Calculated properties

At the r2SCAN+rVV10 level, a wurtzite-structured Zn0.67Mg0.33O(0001) thin film with zirconium-terminated ZrB2(0001) top and bottom electrodes shorted together (8 cation monolayers (ML), ordered zigzag-chain arrangement of the rarer cation, AlB2-type ZrB2 lattice-matched to the film by strain, one domain) (remark: not checked against measurements; an interface reacted; carriers spilled into the film in r2SCAN+rVV10, so barriers and fields reflect a pinned band edge, not the interface) shows a zero-field out-of-plane polarisation of the structure at the film centre, referenced to the layered hexagonal structure of 84.9 μC cm⁻². According to r2SCAN+rVV10, a shorted capacitor of tetragonal (P4mm) PbTiO3 (001) between Ag(001) electrodes (16 cation planes thick, ending in TiO2 below and PbO above, fcc Ag strained to fit the film, abrupt single-domain model, polarized toward the top interface, reached by spontaneous reversal from the opposite polarity) (remark: not checked against measurements; the electrode is strained by up to 5.0%; a band edge is near the Fermi level in r2SCAN+rVV10, so carriers may spill into the film) has a normal component of the zero-field polarisation for the structure at the film's mid-thickness of 74.7 μC cm⁻². According to r2SCAN+rVV10, ferroelectric t-PbTiO3(001) (P4mm) between (001)-oriented iridium plates with no voltage across them (16 cation planes, TiO2/PbO terminated (bottom/top), fcc Ir electrodes strained to the film, abrupt monodomain model, P pointing toward the top interface) (remark: not checked against measurements) has a normal component of the zero-field polarisation for the structure at the film's mid-thickness of 96.5 μC cm⁻², a D (mid-film) of 97.0 μC cm⁻², an ε_zz at the film center (relative to bulk at the same in-plane lattice) of 0.8 % and a bulk-averaged out-of-plane polar cation–anion offset Δz_bulk of 0.41 Å. At the r2SCAN+rVV10 level, a wurtzite Al0.75Y0.25N(0001) film sandwiched between N-terminated ZrN(111) electrodes under short-circuit conditions (thickness: 8 cation planes, alloy ordering: zigzag chains of the minority cation, electrodes: B1 ZrN strained to the film, domain state: single) (remark: not checked against measurements; an electrode reconstructed; an interface reacted) shows a zero-field out-of-plane polarisation of the structure at the film centre, referenced to the layered hexagonal structure of 111.8 μC cm⁻², a D (mid-film) of 109.6 μC cm⁻² and an ε_zz at the film center (relative to bulk at the same in-plane lattice) of -0.2 %. At the r2SCAN+rVV10 level, the short-circuited Ru(0001)/Pca2_1-Hf0.5Zr0.5O2(111)/Ru(0001) heterostructure (6 cation planes thick, ordered alloy, hcp Ru strained to fit the film, abrupt single-domain model, polarization counted from cubic fluorite, with Sc in place of all the outermost cations and 1/2 O removed for each outermost cation at its top interface, polarized toward the top interface) (remark: not checked against measurements) shows an out-of-plane zero-field polarization of the structure at the film center, relative to cubic fluorite of 35.7 μC cm⁻², a D (mid-film) of 36.7 μC cm⁻², an ε_zz at the film center (relative to bulk at the same in-plane lattice) of 0.1 % and a bulk-averaged out-of-plane polar cation–anion offset Δz_bulk of 0.17 Å. At the r2SCAN+rVV10 level, a shorted capacitor of polar (Pca21) Hf0.5Zr0.5O2 (001) between W(110) electrodes (8 cation planes thick, ordered alloy, bcc W strained to fit the film, abrupt single-domain model, polarization counted from cubic fluorite, with Hf in place of all the outermost cations at its top interface, polarized toward the top interface) (remark: not checked against measurements) shows an out-of-plane zero-field polarization of the structure at the film center, relative to cubic fluorite of 58.4 μC cm⁻², a D (mid-film) of 59.6 μC cm⁻², an ε_zz at the film center (relative to bulk at the same in-plane lattice) of -0.2 % and a bulk-averaged out-of-plane polar cation–anion offset Δz_bulk of 0.29 Å. At the r2SCAN+rVV10 level, a slab of Pca2_1 Hf0.5Zr0.5O2(001) in contact on both sides with the Si face of short-circuited CoSi2(001) electrodes (8 cation planes thick, ordered alloy, fluorite-type CoSi2 strained to fit the film, abrupt single-domain model, polarization counted from cubic fluorite, with 1 O added for each outermost cation at its top interface, polarized toward the top interface) (remark: not checked against measurements; the electrode is strained by up to 5.1%; an electrode reconstructed) shows an out-of-plane zero-field polarization of the structure at the film center, relative to cubic fluorite of 52.0 μC cm⁻², a D (mid-film) of 51.3 μC cm⁻² and an ε_zz at the film center (relative to bulk at the same in-plane lattice) of 0.1 %. According to r2SCAN+rVV10, a shorted capacitor of tetragonal (P4mm) PbTiO3 (001) between Ni-ended NiAl(001) electrodes (16 cation planes thick, ending in TiO2 below and PbO above, CsCl-type NiAl strained to fit the film, abrupt single-domain model, polarized toward the top interface) (remark: not checked against measurements) has a normal component of the zero-field polarisation for the structure at the film's mid-thickness of 85.0 μC cm⁻², a D (mid-film) of 83.9 μC cm⁻², an ε_zz at the film center (relative to bulk at the same in-plane lattice) of -0.8 % and a bulk-averaged out-of-plane polar cation–anion offset Δz_bulk of 0.41 Å.